Simulation summary

[r2SCAN+rVV10] Pca2₁ HfO2 with Sr on 3.12% and Ta on 6.25% of the cation sites, σ = 0, Hf29Ta2SrO64 SQS (one configuration), homogeneous P reversal through Pbcm, O anions traversing the metal planes: average volume per cation in the transition-state structure = 32.59 Å3, computed band gap (at the transition state) = 4.2 eV
[DFT-r2SCAN] rhombohedral LaAlO3 (R-3c), Sb on Al's site, charge 0: average Bader charge of 3 O atoms 2.1 Å from the defect center = -1.46 e, average Bader charge of 3 O atoms 2.2 Å from the defect center = -1.46 e, Bader charge on a single La atom at 3.2 Å from the defect centre = 2.08 e, average Bader charge of 3 La atoms 3.3 Å from the defect center = 2.14 e, average Bader charge of 3 La atoms 3.4 Å from the defect center = 2.14 e, Bader charge on a single La atom at 3.5 Å from the defect centre = 2.15 e
[transition-state theory on ωB97M-V//r2SCAN+rVV10 with a CCSD(T) cluster correction] β-Si3N4(0001) passivated by 6.0 NH2 and 6.0 NH per nm², etch step (*N)2(*NH)SiF + HF(g) + H2O(g) → (*N)2SiF2···*NH2 + H2O(g) (HF adding across the Si-N back bond (to *NH), with H2O as the proton's relay), lateral cell area of 1.50 nm² (remark: r2SCAN+rVV10 missed its lab check on barriers; a lower path may exist): log10(k/s⁻¹) from the adsorbed state at 25 °C = -14.5, log10(k/s⁻¹) from the adsorbed state at 250 °C = -3.0, log10(k/s⁻¹) from the adsorbed state at 600 °C = 3.2
[r2SCAN+rVV10] SiMe3(NMe2) adsorbed on fluorinated rutile SnO2(110), with 4.7 terminal F and 4.7 bridging F per nm², not dissociated, surface concentration 0.78E14 cm-2 (remark: not checked against measurements; the gap nearly closes, so it's sensitive to the cell and method; depends on the slab's thickness; at best metastable, as a reacted form is lower in r2SCAN+rVV10): adsorbate binding energy E_b (more negative = stronger binding) = -1.31 eV
[LC-ωPBE-D3(BJ)/SMD//B3LYP-D4] hydrolytic cleavage of the Si–O bond in aqueous Si(OH)3-OH, associative path, 1 extra explicit water, pure water (remark: this method missed its lab check): maximum Gibbs energy rise from the reactants or any minimum to a later transition state at 25 °C = 105.1 kJ mol⁻¹, log10 of the reaction rate per bond in 1/s from the Eyring equation for pure water at 25 °C = -5.6
[r2SCAN ΔSCF on HSE06 geometries] SiO2/Si(001) under 1.5% biaxial tension, Si atom (bonded to 2 O at 1.62 to 1.66 Å and 2 Si at 2.37 to 2.42 Å; 3.8 Å from the defect's centre; 2.1 Å into the Si from the interface) at a Si vacancy (charge -1; spin moment 1 μB; 2.1 Å into the Si from the interface) in a stack (remark: atoms' shifts narrowly missed their lab check; one small model of the interface; the mean of any spin-split line; atoms move off their sites; the frozen core made Si's shifts 12% too large in test molecules): Si 2p binding energy minus its mean over interior atoms of the silicon without the defect = 1.25 eV
[DD-PBE0 on HSE06 geometries] 4H-SiC (P63mc), Nb on Si's site, 4H polytype, charge 0, spin 1/2, on the quasi-cubic site of Si, about C1 symmetry, nucleus: Nb with 4 C at 2.02 to 2.12 Å, part of the defect and with the most spin (remark: transition-metal guests' couplings missed their lab check; not fully relaxed; the orbital term is left out, and may be large): axial part (A∥ − A_iso)/2 of the niobium-93 hyperfine tensor = -71.3 MHz
[DFT-r2SCAN] Ga-Zn-O in the amorphous phase (Ga:Zn at. ratio 2:1), Ga atom (bonded to 5 O; to 4 O without the defect; 3.70 Å from the defect) at interstitial H (charge -1; as H on metal; nearest metals Ga at 1.6 Å, Zn at 1.8 Å, Ga at 3.0 Å, Ga at 3.1 Å and Ga at 3.2 Å) (remark: not checked against measurements; a learned potential made the glass; usually not the lowest form at this charge; includes a lasting rearrangement of the glass; without the cell's charged background, about 0.2 eV higher per unit of positive charge; with the core hole its sign may differ): initial-state chemical shift of the Ga 1s binding energy from its mean in the defect-free film = -0.39 eV, ΔE_B(Ga 1s, initial state) with respect to the same site in the defect-free cell = -0.56 eV
[DFT-r2SCAN] HfZrO4 (Pc), Ta on Hf's site next to interstitial H, net spin 1 μB at charge -1 and 0 μB at charge -2, in a metastable form at charge -1 (remark: the host also self-traps holes; such barriers missed their lab check, and real ones can be far lower): Marcus barrier for hole capture in charge state -2 = 2.02 eV
[HISS] zinc-blende SiGe (F-43m), H_i–V_Ge complex, alloy with ordered site occupancy, spin-only moment 0 μ_B at charge state -1, 1 μ_B at charge state -2 (remark: the same atoms are lower as another defect; the spin is unsure; a lower electronic state was found; such values missed their lab check): vertical photoionization energy for electron emission from charge state -2 = 0.46 eV, E_em^vert (h⁺ capture, initial q = -2) = 0.89 eV, vertical hole photoionization energy of the defect in charge state -1 = 1.34 eV
[transition-state theory on rev-vdW-DF2//r2SCAN+rVV10] low-cristobalite SiO2(101) with 4.9 single silanol groups per square nanometre, reaction O-Co(C5H5)* + NH3 → O-Co(NH2)* + CpH (co-reactant's ligand exchange; following O-H* + CoCp2 → O-Co(C5H5)* + CpH; the grafted Co is bonded to one O and one OH of the surface), 1.63 nm² slab cell (remark: r2SCAN+rVV10 missed its lab check on barriers; a spin crossing wasn't calculated; the products lie above the transition state; the reference surface isn't in its lowest form): log10(k/s⁻¹) from the adsorbed state at 100 °C = -10.0, log10(k/s⁻¹) from the adsorbed state at 200 °C = -5.5, log10(k/s⁻¹) from the adsorbed state at 300 °C = -2.5, log10(k/s⁻¹) from the adsorbed state at 400 °C = -0.5
[DFT-r2SCAN] am-InGaZnO4, O atom (bonded to 2 In, 1 Ga and 1 Zn; 3.65 Å from the defect) at an O vacancy with one H 2.3 Å away (charge -1; as H on metal; the missing O was bonded to 1 In and 2 Ga; the metals nearest to the vacant site are Ga at 1.5 Å, Zn at 1.6 Å, Zn at 2.3 Å, Ga at 2.5 Å and Ga at 3.0 Å) (remark: not checked against measurements; a learned potential made the glass; metals trap two of the electrons, and in HSE06 such forms are almost never as stable as charge +1; without the cell's charged background, about 0.2 eV higher per unit of positive charge; with the core hole its sign may differ): initial-state chemical shift of the O 1s binding energy from its mean in the defect-free film = 0.06 eV, ΔE_B(O 1s, initial state) with respect to the same site in the defect-free cell = 0.10 eV